Simulation summary

Crystal  Case  Functional  Remark  Result
amorphous HfO2 with 6.7 F per nm²  reaction F* + HfCl4 → Cl* + HfFCl3 at a full inhibitor layer of aniline (bound by aniline → aniline*; 3.3 per nm²), 1.19 nm² cell, gas at 10 Pa  transition-state theory on optB88-vdW//r2SCAN+rVV10  not checked against measurements; from a constrained structure, not a true saddle; one patch of a glass that a learned potential made; the slab has a lower form; the top may be a constrained point on the way into the layer; with estimated vibrations  log10 of net reaction events per site per second at 150 °C, disregarding competing reactions -1.2; log10 of net reaction events per site per second at 250 °C, disregarding competing reactions -1.2; log10 of net reaction events per site per second at 350 °C, disregarding competing reactions -1.1
clean W(110) surface  reaction MoCl5 → MoCl4* + Cl* at a full inhibitor layer of octylphosphonic acid (bound by OctPO3H2 → PC8H18O3* + ½ H2; 5.4 per nm²), 1.48 nm² surface unit cell, gas-phase pressure of 10 Pa  transition-state theory on r2SCAN+rVV10  not checked against measurements; an inhibitor lifts off the surface, over an unknown barrier; each molecule is taken to wait as the bound ion; from a constrained structure, not a true saddle; includes a rearrangement of the surface; the inhibitors move aside, over an unknown barrier; the top may be a constrained point on the way into the layer; with estimated vibrations  log10 of the reverse rate constant in s⁻¹ at 400 °C -5.3; log10 of the reactive sticking probability at 400 °C -10.2